amorphous InGaZnO4 cooled from the melt at 270 K/ps, Zn atom (bonded to 4 O; 3.90 Å from the defect) at interstitial H (charge +1; as a hydroxyl; nearest metals Ga at 2.6 Å, Zn at 2.7 Å, In at 2.7 Å, In at 3.0 Å and In at 3.0 Å) by HSE06 on r²SCAN geometries (remark: such values missed their lab check; a learned potential made the glass; includes a lasting rearrangement of the glass) → zinc-67 quadrupolar coupling C_Q 23.9 MHz
amorphous In-Zn oxide (In:Zn = 1:3), Zn atom (bonded to 4 O at 1.95 to 2.11 Å), defect-free, quenched sample 1 by HSE06 on r²SCAN geometries (remark: such values missed their lab check; a learned potential made the glass) → zinc-67 quadrupolar coupling C_Q 16.7 MHz